Within ωB97X-D3(BJ), the pre-reaction complex of the gas-phase ligand exchange PtCl₂(CO)₂ + Ga(CH₃)₃ → Pt(CH₃)Cl(CO)₂ + Ga(CH₃)₂Cl (calculated as a singlet) is found to have a Pt–Cl distance (bond broken in the reaction) of 2.30 Å, a Mayer bond order of the Pt–Cl bond broken in the reaction of 0.70, a Ga–C distance (bond broken in the reaction) of 1.98 Å, a Mayer bond order of the Ga–C bond broken in the reaction of 1.00, a Pt-C bond distance (bond that forms during the reaction) of 3.38 Å and a Mayer bond order for the platinum–carbon bond established in the course of the reaction of 0.05.